orthorhombic MgO2 [Pbca], temperature: 300 / Boltzmann equation in r²SCAN / Tr(κL)/3 at room temperature from DFT (r2SCAN) and the Boltzmann transport equation: 31.85 W m-1 K-1 / lowest directional κL at room temperature (r2SCAN): 31.2 W m-1 K-1 / highest-to-lowest directional ratio of lattice thermal conductivity κl at room temperature obtained by solving the BTE with r2SCAN force constants: 1.04 / mean relative spectral width of the phonon modes at room temperature from Boltzmann transport theory at the r²SCAN level: 0.88 % / relative coherence contribution to the lattice thermal conductivity at room temperature (BTE, r2SCAN): 3.31 %